Simulation summary

r2SCAN (on a learned potential's structures, which DFT didn't relax again where its forces were small, with any size correction from that potential's own relaxations) predicts that Ni₂Be₃B (P6₃/mmc, no. 194) (ion: Ni, by: vacancy, directions: 1) has an activation energy for nickel migration by the vacancy mechanism along the most favourable path of 0.75 eV. r2SCAN+rVV10 gives a Mg₂SiSe₄(1 2 3) slab (I4̄, no. 82) a surface formation energy of 0.7 J/m².